DFT results

Compound, Symmetry, Case, Theory, Remark, Result, experiment
C6H6N2O2Te, P-1, -2% biaxial strain in the (001) plane, r2SCAN+D3(BJ), -, atomic volume 11.2 Å3/atom, -
CrPt4CoP, P4/mmm, -, LDA (VWN), -, magnetization M 0.30 μB/atom, -
PbMoO4 (lead(II) molybdate), I41/amd, on the lattice of BaMoO4, DD-PBE0, -, calculated VBM–CBM gap 5.39 eV, -
PdZr3Si3, C2/m, +1.5% biaxial strain in the (001) plane, DFT (r2SCAN), -, a 10.32 Å; lattice constant b 3.963 Å; lattice parameter c 12.87 Å; mass density 6.256 g/cc; average nearest-neighbor distance ⟨dNN⟩ 2.558 Å; smallest first-neighbour distance of palladium 2.408 Å, -
BiNSe2F6, Cmmm, -, rev-vdW-DF2, doubtful: two programs disagree under rev-vdW-DF2, calculated VBM–CBM gap 0.37 eV, -
MgCu2SiSSe3, P1, P1 order with 50% unlike pairs, DFT (r2SCAN), -, harmonic average of the effective mass of holes over crystal directions 0.503 m0; energy relative to the Cm ordering with 67% unlike pairs 15.59 meV atom⁻¹, -
Ta4AlGe, I422, -, vdW-DF3-opt2, doubtful: it includes the strain energy of another functional's geometry, enthalpy of formation -0.25 eV per atom, -
B2 MnNi, Pm-3m, "+1% biaxial strain in the (001) plane, other dimensions held", DFT (LDA), -, DOS near EF (about ±0.2 eV) 0.912 states/eV per atom; average electron speed at the Fermi level 3.067 10⁵ m/s; spin polarization around the Fermi energy -47.77 %; maximum atom-resolved spin moment 3.312 μ_B; magnetocrystalline anisotropy per atom (positive favours an easy axis over an easy plane) 0.010 meV atom⁻¹; Ku 0.143 MJ/m³, -
Zn2MgCa3N2Sb2, Pm, on the lattice of Ca3MgZn2N2As2, DFT (r2SCAN), -, DOS near EF (about ±0.2 eV) 0.076 states/eV per atom, -
WNb2HfO10, P4, at 10 GPa, PET-OMAD-S+D3(BJ) (machine-learned potential), -, atomic volume 11.6 Å3/atom, -
Al3Ga5TeSe7, P3m1, -1.5% biaxial strain in the (0001) plane, rev-vdW-DF2, -, atomic volume 25.2 Å3/atom, -
Co2La2Mg, Cmmm, -, SevenNet-l3i5 (machine-learned potential), -, enthalpy of formation -0.15 eV per atom, -
MnK2S2, Ibam, -1.5% uniaxial strain along [100], DFT (r2SCAN), doubtful, electron effective mass 3.28 m0, -
Sn6Cu3Ag2Pd, P3m1, -, DFT (r2SCAN), -, DOS near EF (about ±0.4 eV) 0.347 states/eV per atom, -
MnCoSn, I4mm, -, DFT-PBEsol, -, bulk elastic modulus 116 GPa, -
CdPb5Se3Te3, P3m1, -, MACE-MPA-0 (machine-learned potential), -, VRH shear modulus G 14.68 GPa; polycrystalline Young's modulus (Hill) 39.39 GPa; C11 57.91 GPa; C12 35.48 GPa; C13 31.81 GPa; C33 59.47 GPa, -
C10H18Br2N4S2Sn, P-1, +1.2% uniaxial strain along [010], HISS, "doubtful: the cells may differ in a second way, such as a distortion that only some of them made, so their differences needn't come from the stated change", electron effective mass 2.13 m0, -
Zr6AgSn, Pm-3, -, WC, -, DOS near EF (about ±0.2 eV) 0.648 states/eV per atom, -
CrAl12, Im-3, -, HSE12s, -, atomic volume 15.9 Å3/atom, -
orthorhombic perovskite magnesium metagermanate, -, -, MACE-MPA-0+D3(BJ) (machine-learned potential), -, enthalpy of formation -2.30 eV per atom, MgGeO3 (phase not stated): formation enthalpy -1208.3 kJ/mol (298 K)
In2Cu9Ge, P4/mmm, -1% biaxial strain in the (110) plane, DFT (r2SCAN), -, strain component in the direction normal to (110) 0.928 %, -
Cr3Sn, Pm-3n, on the lattice of Cr3Al, DFT-PBEsol, -, calculated VBM–CBM gap 0.00 eV, -
YKCs2Br6, Fm-3m, "+3.6% biaxial strain in the (001) plane, other dimensions held", hybrid DFT (HSE06), -, calculated direct band gap 5.281 eV; energy relative to the unstrained structure 10.07 meV atom⁻¹; avg. in-plane stress (+ = tension) 0.978 GPa, -
NiCu3Te4, P-43m, on the lattice of Cu3ZnTe4, MVS, -, calculated VBM–CBM gap 0.00 eV, -